First-principles data

According to MACE-MPA-0 (machine-learned potential), Ba2PtAl2 (R-3m, No. 166) has an energy of formation of -0.6 eV per atom. At the LAK level, Pb2C (I-4m2, No. 119) (remark: doubtful: it includes the strain energy of another functional's geometry) shows an energy of formation of 1.1 eV per atom. At the GGA-PBEsol level, MgAuCu2 (I4/mmm, No. 139) shows an energy of formation of -0.2 eV per atom. At the r2SCAN+SOC level, Na2SnCd2Te4 (C2/m, No. 12) shows an energy of formation of -0.6 eV per atom.